* hcp Tb (space group P63/mmc): rVV10 (remark: 4f moments left out) spin moment of Tb 0.00 μB [experiment: ordered moment = 9.5 μB (hcp, for Tb, neutron diffraction)]
* fluorite-type TbO$_2$, valence configuration includes 4f: BLYP spin moment of Tb 6.19 μB [experiment: ordered moment = 6.25 μB (for Tb)]